Rh(CH2CHCH2)(CO)* → Rh(CH2CHCH2)* + CO* reaction on silicon-terminated MnP-type RhSi(011) (axes b < a < c); harmonic transition-state theory on optB88-vdW//rev-vdW-DF2 (remark: the same calculation in rev-vdW-DF2 missed its lab check on barriers; only an estimate, as no saddle converged); base-10 logarithm of the forward reaction rate constant in s⁻¹ at 200 °C: -2.1; base-10 logarithm of the forward reaction rate constant in s⁻¹ at 300 °C: 0.4; base-10 logarithm of the forward reaction rate constant in s⁻¹ at 400 °C: 2.1; base-10 logarithm of the per-site reverse rate constant in s⁻¹ at 300 °C and unit coverages: 4.4